Calculated properties

| Formula | Space group | Case | Method | Remark | Result |
|---|---|---|---|---|---|
| Bi2MgS4 | R-3m | - | HSE06+D3 | - | total magnetic moment per atom 0.00 μ_B/atom |
| Ga2SnTe | I-42d | - | HSE06 | - | valence band complexity factor N_v*K* from HSE06 1.5; smallest principal hole effective mass (HSE06) 0.37 m_e; m_h* in the heaviest direction (HSE06) 0.37 m_e; minimum same-k energy spacing between the topmost valence band and the next near the valence band maximum in HSE06 0.01 eV; assured hole Fermi surface complexity factor (HSE06) 1.5; assured hole density-of-states effective mass (HSE06) 0.50 m_e |
| AgMg2GaS4 | Pmn21 | - | r²SCAN+U, scaled to measurement | - | photoluminescence (PL) emission energy of divalent manganese from r2SCAN with a Hubbard U correction 2.14 eV |
| Cd2Zn2Te3Se | Cmm2 | - | r2SCAN | - | average volume per atom 30.2 A^3/atom |
| Ta3Ru4Cu | Pmmm | - | r2SCAN | - | G 98 GPa; elastic modulus (E) 260 GPa |
| ZrTi3In2N2 | P3m1 | - | r2SCAN | - | D_calc 6.76 g/cc; energy above the convex hull of competing phases 20 meV/atom; crystal binding energy relative to isolated atoms 5.46 eV/atom; D(E_F) 0.45 per eV per atom |
| V2MoRu | Fm-3m | - | r²SCAN+rVV10 | - | total magnetic moment per atom 0.00 μ_B/atom |
| Mn3SnC(100) surface | Pm-3m | - | r2SCAN | on the Mn2C side of (100), next to Mn | energy barrier for dissociating gaseous CH4 on the surface (r²SCAN) 1.365 eV; E_ads(dissociated CH4, adjacent fragments, r2SCAN) 0.62 eV; transition-state energy E_TS for dissociative adsorption of CH4 (r²SCAN) 1.36 eV |
| Co2Si | Pnma | (001) surface | r2SCAN | on (001), next to Co | energy barrier for dissociating gaseous H2O on the surface (r²SCAN) 0.26 eV; energy barrier for H2O dissociation from the molecularly adsorbed state (r²SCAN) 0.85 eV; transition-state energy E_TS for dissociative adsorption of H2O (r²SCAN) 0.261 eV; E_ads(dissociated H2O, adjacent fragments, r2SCAN) -0.68 eV |
| Ir2Pd3(0001) surface | R-3m | - | r2SCAN | - | surface formation energy 1.50 J/m2 |
| Ti7VO8(SO4)8 | P1 | - | r2SCAN | - | ΔH_f -2.18 eV/atom |
| Sr4PI5 | C2/m | - | r²SCAN+rVV10 | - | D_calc 4.19 g/cc; energy above the convex hull of competing phases 13 meV/atom; crystal binding energy relative to isolated atoms 3.70 eV/atom |
| BiS2 | C2/m | - | r2SCAN | - | r2SCAN electronic dielectric constant 11.93 |
| D019 WCo3(10-10) surface | - | - | r2SCAN | - | surface formation energy 2.71 J/m2 |
| InCrO3 | Pnma | - | r²SCAN+U+rVV10 | - | hole effective mass in the lightest direction 2.75 m_e; m_h* along the heaviest direction 5.34 m_e; magnitude of the exchange splitting of the valence band edge 0.00 eV; VB1–VB2 splitting at the VBM 0.13 eV |
| Ag3InI6 | P21 | - | r²SCAN+rVV10 | - | average volume per atom 37.2 A^3/atom |